Simulation summary

AlO₃Ti [#155] | DFT (r2SCAN) | formation energy per atom: -3.16 eV/atom
CdCuPS₄ [#112] | hybrid DFT (HSE06) | calculated minimum direct band gap: 3.29 eV
BaMgSe₄Si [#40] | DFT-PBE | formation energy per atom: -1.21 eV/atom
B₈LuTa₂V [#191] | DFT (r2SCAN) | formation energy per atom: -0.79 eV/atom
NaCo2As3O10 [P-1] | PBEsol+DMFT at 600 K | magnetic-ion share of the DOS at whichever edge of that gap has the smaller share: 7 %
O₂S₃Sb₂Sr₂ [#15] | DFT (r2SCAN) | crystallographic density Dx: 4.30 g/cm³ | E_compound − E_competing phases: -9 meV atom⁻¹ | E_coh per atom: 4.30 eV/atom
Al₂CaPd₃ [#74], without spin polarization | DFT (r2SCAN) | crystallographic density Dx: 6.47 g/cm³ | E_coh per atom: 4.48 eV/atom | density of states at the Fermi energy: 0.246 per eV per atom
BrKO₃ [#160] | r2SCAN+rVV10 | crystallographic density Dx: 3.42 g/cm³ | E_compound − E_competing phases: 115 meV atom⁻¹ | E_coh per atom: 2.91 eV/atom; vs experimental value: density = 3.27 g/cm³
CuFeSe₂ [#33] | r2SCAN+rVV10 | crystallographic density Dx: 5.52 g/cm³ | E_coh per atom: 3.95 eV/atom; vs experimental value: CuFeSe2 (eskebornite, Pm-3m): density = 5.44 g/cm³ (calculated from X-ray cell)
B₄LaNi [#65] | DFT (r2SCAN) | formation energy per atom: -0.39 eV/atom
HgS₃Sr₂ [#63] | DFT (r2SCAN) | crystallographic density Dx: 4.72 g/cm³ | E_compound − E_competing phases: 31 meV atom⁻¹ | E_coh per atom: 3.86 eV/atom
BaF₅La [#109], element: F, temperature: 800, vacancies: 0 | PET-MAD, by classical dynamics | base-10 logarithm of the tracer self-diffusion coefficient of fluorine (or an upper bound on it) in the perfect lattice at 800 K, from molecular dynamics with a universal machine-learning potential: -5.36 cm²/s | log10 of the F-ion conductivity (or its upper bound) at 800 K in the defect-free crystal from MD with a universal machine-learning potential: 0.06 S/cm | F diffusion activation energy Ea (defect-free crystal, universal MLIP MD): 0.35 eV
NdTe2 [I4/mmm] | DFT-PBE | crystallographic density Dx: 7.07 g/cm³ | E_compound − E_competing phases: 36 meV atom⁻¹ | density of states at the Fermi energy: 0.21 per eV per atom
IrSnTa [#216] | DFT (r2SCAN) | average volume per atom: 19.8 A^3/atom
Hg₃KRh [#221] | DFT (r2SCAN) | crystallographic density Dx: 8.54 g/cm³ | E_compound − E_competing phases: 8 meV atom⁻¹ | E_coh per atom: 1.74 eV/atom | density of states at the Fermi energy: 0.28 per eV per atom
B₄PtV₃ [#47] | DFT-PBE | average volume per atom: 9.5 A^3/atom